Simulation summary

Formula  System  Functional  R(Si-C) in the transition-state geometry, new bond [angstrom]  R(Si-H) in the transition-state geometry, new bond [angstrom]  d(C–H) at the TS (bond cleaved) [angstrom]  Lower bound on ν_imag at the transition state [cm^-1]
H-saturated 4H-SiC(000-1)  reaction SiH2(g) + H* → SiH3* (insertion in a surface bond) at a surface C atom, 0.98 nm² surface cell  r²SCAN+rVV10  2.26  1.53  1.47  1071